Calculated properties

Hf3ZrTi2Ag6 (Cmm2, no. 35) was studied in r2SCAN, where its average nearest-neighbor distance around Ti (CN = 14) equals 3.092 Å.
Within r2SCAN, ordered Hf0.5Ti1.5Ru (Amm2, no. 38) is found to have an average nearest-neighbor distance around Ti (CN = 14) of 2.947 Å.
Within r2SCAN, TaTi2Fe (Ama2, no. 40) is found to have an average nearest-neighbor distance around Ti (CN = 14) of 2.887 Å.